First-principles data

orthorhombic In$_{4}$N$_{2}$AsSb in Pmm2, No. 25, substitutional P impurity at the As site, 1 of 4 replaced by hybrid DFT (HSE06) (remark: doubtful: it includes the strain energy of another functional's geometry) → energy of substitution -0.15 eV
tetragonal SrMoNiP$_{2}$ in I$\bar{4}$m2, No. 119 by PET-OMat-S (machine-learned potential) → formation enthalpy -0.78 eV/atom